Calculated properties

When TiSSe in Pc is calculated with PET-OMAD-S (machine-learned potential), the energy relative to the I212121 ordering is 1.055 meV/atom.
When AgPAsN in C2 (50% unlike-species pairs, C2 ordering) is calculated with DFT (LDA) (remark: doubtful: it includes the strain energy of another functional's geometry), the energy relative to the I212121 ordering is 87.00 meV/atom.